First-principles data

Formula & Space group & Case & Theory & Remark & Result & lab value \\
\hline
SnCuO2 & #99 & Al(Cu), substituted fraction x = 1/8 & PET-OMAD-S (machine-learned potential) & doubtful: it includes the strain energy of another functional's geometry & substitutional energy -3.93 eV & - \\
(111) L12 Fe3Ni surface & - & 4.1 Å thick film & DFT-PBE & - & average nearest-neighbor distance 2.501 angstrom; film thickness measured between the outermost atomic centers 2.113 angstrom; separation of the closest pair of atoms 2.501 angstrom & - \\
(11-20) MgSiN2 surface & #160 & 7.7 Å thick film & HSE06@PBE & - & electron affinity χ 2.88 eV & - \\
Sb2S3 & #62 & - & DFT (LDA) & doubtful: it includes the strain energy of another functional's geometry & ΔHf -0.34 eV per atom & formation enthalpy = -36 kcal/mol (298 K) \\
NiZrP2 & #129 & - & SevenNet-l3i5 (machine-learned potential) & - & average volume per atom 14.7 A^3/atom & - \\
MgZn4O5 & #82 & neutral V(O) (next to 4 Zn), 40-site supercell & DFT-PBEsol & - & mean outward relaxation of the nearest neighbours around the defect -0.218 angstrom; max. displacement of host atoms 0.219 angstrom & - \\
MoReS4 & Pm & sheet, 1 layer & PBE+D3(BJ) & - & ΔHf -0.60 eV per atom & - \\
EuIn2Bi2 & P-3m1 & (10-10) surface, 4.6 Å film & DFT-PBEsol & - & magnetic moment 1.41 μB/atom & - \\
Na2TaNbO6 & #146 & neutral V(O) (site 2 of 2), 40 atoms per supercell, pure elements as reference & MACE-MPA-0+D3(BJ) (machine-learned potential) & - & ΔEf 5.33 eV & - \\
(11-20) alpha-LiAlO2 surface & #166 & 8.4 Å thick film & DFT-r2SCAN & - & E_surf 2.29 J m-2 & - \\
(10-10) TiCuSb surface & #194 & 7.8 Å thick film & DFT-PBE & - & average nearest-neighbor distance 2.666 angstrom; film thickness measured between the outermost atomic centers 6.554 angstrom; separation of the closest pair of atoms 2.523 angstrom & - \\
(001) HfMo2Si6 surface & #21 & 13.0 Å thick film & optB88-vdW & - & electron work function 4.50 eV & - \\
Rb4B4Se9S3 & P1 & - & DFT-r2SCAN & - & electron band mass 1.29 mₑ & - \\
AlGa5Se6 & - & isolated sheet & DFT-PBE & doubtful & E_vac − E_VBM 5.76 eV & - \\
InBAl2Sb3P & #38 & - & SevenNet-0 (machine-learned potential) & - & Γ-point frequency of the computational cell's topmost phonon branch 600.9 cm⁻¹; formation energy referenced to the Pmm2 phases of InBAl2Sb4 and InBAl2P4 27.80 meV per atom & - \\
GeSi5N8 & Pm & Al substituting for Si (site 3 of 5), 1 in 10 & DFT-PBEsol & doubtful & total magnetic moment per cell 0.008 Bohr magnetons; maximum spin magnetic moment on a single atom 0.001 Bohr magnetons & - \\
(11-20) TiTaC2 surface & #166 & 9.4 Å thick film & DFT-PBE & - & E_surf 3.54 J m-2 & - \\
(100) PbFCl-type SrFBr surface & - & 4.2 Å thick film & DFT-r2SCAN & - & theoretical energy gap 5.47 eV & - \\
Sc2SeTe2 & - & isolated sheet & DFT-PBEsol & - & a 4.004 angstrom; average nearest-neighbor distance 2.765 angstrom; height difference Δz between the highest and lowest atoms 6.654 angstrom; average distance from Te to its 3 nearest neighbors 2.899 angstrom & - \\
(010) MgZn3O4 surface & #8 & 8.1 Å thick film & optB88-vdW & doubtful: it includes the strain energy of another functional's geometry & E_surf 1.34 J m-2 & - \\
(001) face-centered cubic Pb surface & - & 9.8 Å thick film & DFT-PBEsol & - & E_surf 0.39 J m-2 & Pb (Fm-3m): mean surface energy = 0.56 J/m² (generally measured just below the melting point) \\
Bi2Te2Se & #166 & isolated sheet, number of layers: 2 & SCAN & - & electron affinity χ 4.59 eV & - \\
TaSiC2 & #156 & neutral C(Si), 36-site supercell & DFT-PBE & - & electronic DOS in a window of about ±0.4 eV centered on the Fermi energy 0.358 states/eV per atom & - \\
NaLiTaNbO6 & R3 & - & DFT-PBE & - & static k value 45.9 & - \\